With harmonic transition-state theory on optB88-vdW//rev-vdW-DF2, we obtain for the elementary step O2* → 2O* on Rh(211) with an O precoverage of 16.9 × 10¹⁴ atoms/cm² (slab cell with a surface area of 1.07 nm²) (remark: the same calculation in rev-vdW-DF2 missed its lab check on clean surfaces' barriers; the layer has a lower arrangement that the search missed; the surface itself rearranges; may include a further rebuilding of the surface; the layer is metastable; any barrier to entering the layer is left out) a log10(reaction probability per collision from the gas) at 300 °C, site blocking by the layer ignored of 0.0.

Calculations on a free-standing (110) film of 6 cation layers cut from monoclinic (P21/c) HfO2 (bare) with r2SCAN+rVV10 (remark: this method missed its lab check) yield an interlayer relaxation between cation layers 1 and 2 relative to the bulk (numbered from the surface, averaged over both faces) of -17.3 %, an interlayer relaxation between cation layers 2 and 3 relative to the bulk (numbered from the surface, averaged over both faces) of 8.5 % and an interlayer relaxation between cation layers 3 and 4 relative to the bulk (numbered from the surface, averaged over both faces) of -8.6 %.

With r2SCAN+rVV10 in VASP, we obtain for SiMe3(OH) adsorbed on hydroxylated monoclinic ZrO2(-111), with 4.5 bridging OH per nm² (coverage 0.75 per nm², intact) (remark: not checked against measurements; at best metastable, as a reacted form is lower in r2SCAN+rVV10; a bond of the surface opens) an adsorption energy E_ads (negative = exothermic) of -1.49 eV.

With transition-state theory on r2SCAN+rVV10, we obtain for the reaction O-H* + MoO2Cl2 → O-MoO2Cl* + HCl (first ligand exchange) on GaAs(110) with full OH coverage of the surface Ga sites and full H coverage of the surface As sites (one per site) (in-plane supercell area 1.35 nm²) (remark: this method missed its lab check on barriers; the products lie above the transition state) a log10 of the gas-surface reaction rate in s⁻¹ per free site at a reactant gas pressure of 1 Torr and 400 °C of 4.3, a log₁₀ of the first-order rate constant for reaction from the adsorbed state, in s⁻¹, at 100 °C of 5.8, a log₁₀ of the first-order rate constant for reaction from the adsorbed state, in s⁻¹, at 200 °C of 7.3, a log₁₀ of the first-order rate constant for reaction from the adsorbed state, in s⁻¹, at 300 °C of 8.3 and a log₁₀ of the first-order rate constant for reaction from the adsorbed state, in s⁻¹, at 400 °C of 9.0.